{"compound": "GaAlSb2", "space_group": "R3m", "method": "r²SCAN+rVV10", "Wulff shape flatness": 1, "weighted surface energy of the Wulff shape [J/m^2]": 0.74}
{"compound": "V₃GaN", "space_group": "Cmcm", "method": "r²SCAN", "Wulff shape flatness": 1.097, "fraction of the Wulff shape covered by the predominant {hkl} family [%]": 49, "weighted surface energy of the Wulff shape [J/m^2]": 2.12}
{"compound": "SrCa₂BN₃", "space_group": "P4/mmm", "method": "r²SCAN", "Wulff shape flatness": 1, "fraction of the Wulff shape covered by the predominant {hkl} family [%]": 71, "weighted surface energy of the Wulff shape [J/m^2]": 0.76, "energy of formation for a particle 5 nanometres in size [eV per atom]": -1.061}
{"compound": "Cs₂KSb₂Br₉", "space_group": "P-3m1", "method": "r²SCAN+rVV10", "Wulff shape flatness": 1}
{"compound": "AlN", "method": "r²SCAN", "Wulff shape flatness": 1, "fraction of the Wulff shape covered by the predominant {hkl} family [%]": 38, "weighted surface energy of the Wulff shape [J/m^2]": 2.764, "energy of formation for a particle 5 nanometres in size [eV per atom]": -1.398}
{"compound": "h-YInO₃", "method": "r²SCAN", "Wulff shape flatness": 1, "weighted surface energy of the Wulff shape [J/m^2]": 1.24}
{"compound": "Mg₂ZnSe₂S", "space_group": "Cmc2₁", "method": "r²SCAN+rVV10", "Wulff shape flatness": 1.04, "fraction of the Wulff shape covered by the predominant {hkl} family [%]": 23, "weighted surface energy of the Wulff shape [J/m^2]": 0.66, "energy of formation for a particle 5 nanometres in size [eV per atom]": -1.161}
{"compound": "Hg₁₃Cd₂", "space_group": "R-3m", "method": "r²SCAN", "remark": "with most of the surface rearranged", "Wulff shape flatness": 1}